GeS₂ in the amorphous state, reaction S-S + H2 → S-H + H-S of one molecule with one S-S bond, at one 2.05 Å bond picked for a low transition state and as typical, with the attacked S bonded to 1 S and 1 Ge, and the leaving S to 1 S and 1 Ge at an angle of 100° to the bond, in the product / r²SCAN+rVV10 (remark: a learned potential made the glass) / interatomic distance between the attacked and leaving sulfur atoms: 3.18 Å / interatomic distance from the attacked S center to the attacking H of the reacting molecule: 1.36 Å / distance between the molecule's attacking and transferred hydrogen atoms: 4.99 Å / d(S_leaving–H_transferred): 1.35 Å